Li6AgCl8 (space group Fm-3m)
functional: r2SCAN meta-GGA
net magnetization: 0.1 μB per atom

SrLuCuCoO5 (space group #99)
functional: r2SCAN+rVV10
net magnetization: 0.0 μB per atom